Calculated properties

compound	space group	case	method	substitution energy [eV]
Mg5GaSn intermetallic	P4/mmm, no. 123	Si_Ga defect, on 1 of 8 sublattice sites	HSE06	0.28
TaNb2CN2	P3m1, no. 156	B_C defect (site 1 of 2), on 1 of 8 sublattice sites	r²SCAN	0.78